Computed values

Formula & Space group & Case & observed & Functional & Remark & Result \\
\hline
polar orthorhombic ZrO$_{2}$ whose cation sites are 3.12% La and 3.12% Sc, with 1.56% of the O sites vacant to compensate & - & relaxed lattice parameters and positions (zero stress), one Zr$_{30}$LaScO$_{63}$ SQS, no configurational averaging & - & r2SCAN+rVV10 & not checked against measurements & lattice parameter a 5.278 Å; b-axis length 5.067 Å; lattice parameter c 5.105 Å \\
AlN (wurtzite), Fe content 8.33% of cation sites & - & relaxed lattice parameters and positions (zero stress), one Al$_{44}$Fe$_{4}$N$_{48}$ SQS, no configurational averaging & - & r²SCAN & not checked against measurements & lattice parameter a 3.118 Å; lattice parameter c 4.996 Å \\
VC & Fm$\bar{3}$m, no. 225 & - & a = 4.166 Å (B1 (NaCl)) & r²SCAN & - & lattice parameter a 4.145 Å \\
wurtzite AlN with Ga on 4.17% of the cation sites and Gd on 4.17% of the cation sites & - & stress-free, one quasi-random Al44Ga2Gd2N48 cell & - & LDA & not checked against measurements & lattice parameter a 3.121 Å; lattice parameter c 4.987 Å \\